First-principles data

[scalar-relativistic CCSD(T)] isolated neutral Ne–Cu diatomic system, lowest state found, referenced to the free atoms (remark: not checked against measurements): interaction energy (1.8 Å apart) = 1.143 eV, interaction energy (2 Å apart) = 0.601 eV, interaction energy (2.2 Å apart) = 0.336 eV, interaction energy (2.4 Å apart) = 0.191 eV, interaction energy (2.6 Å apart) = 0.107 eV
[transition-state theory on optB88-vdW//r²SCAN+rVV10] clean W(110), reaction Ru(EtCp)2 → Ru(EtCp)* + EtCp* (Ru(EtCp)2 = bis(ethylcyclopentadienyl)ruthenium) at a full inhibitor layer of bis(dimethylamino)dimethylsilane (bound by SiMe2(NMe2)2 → SiC4H12N* + C2H6N*; 1.3 per nm²), supercell area 1.48 nm², p_gas = 10 Pa (remark: not checked against measurements; from a constrained structure, not a true saddle; the inhibitors move aside, over an unknown barrier; with estimated vibrations): log10 of the rate constant of the reaction from the adsorbed state in s⁻¹ (250 °C) = -10.9